- tetragonal perovskite PbTiO<sub>3</sub>, Co interstitial: DD-RSH-CAM shortest Co–O separation, defect charge +3 1.80 Å, shortest Co–O separation, defect charge +2 1.95 Å, shortest Co–O separation, defect charge +1 1.95 Å